DFT results

At the HSEsol level, BaHgInPd [R3m, no. 160] shows a bulk modulus K of 48 GPa.
At the PET-OMAD-S (machine-learned potential) level, MoNb [Fd-3m, no. 227] shows a lowest optical-branch frequency at the BZ center (negative for an imaginary mode) of 193.4 cm⁻¹.
At the PET-OMAD-S (machine-learned potential) level, AlPS4 [I-4] shows an E_f of -0.58 eV per atom.
According to DFT-HSE06, CdMg2O5Zn2 [Cm, no. 8] has a longitudinal wave velocity of the polycrystalline aggregate of 6.116 km s⁻¹, an aggregate shear-wave velocity VS of 2.921 km s⁻¹ and an elastic Debye temperature θD of 419.8 K.
At the PET-MAD-S 1.6 (machine-learned potential) level, B1 NSc (+3% uniaxial strain along [111]) shows an elastic strain energy of 12.55 meV atom⁻¹ and a σ (uniaxial, tension positive) of 11.91 GPa.
According to DFT-r2SCAN, Cu2In2MgS5 [Cm, no. 8] (+1.5% biaxial strain in the (010) plane) (remark: without LO-TO splitting) has a highest phonon wavenumber at q = 0 (without LO–TO splitting) of 371 cm⁻¹.
According to PET-MAD-S 1.6+D3(BJ) (machine-learned potential), LuIn2Ga2N5 [Imm2] has an atomic volume of 13.8 Å^3/atom.
According to DFT-r2SCAN, CdHgNiRh [F-43m, no. 216] (on the lattice of CdRhNiIn) has an average DOS within approximately ±0.2 eV of the Fermi level of 0.291 states/eV per atom, a mean carrier speed at the Fermi energy of 6.122 10⁵ m/s and a highest spin moment of any atom of 0.000 μB.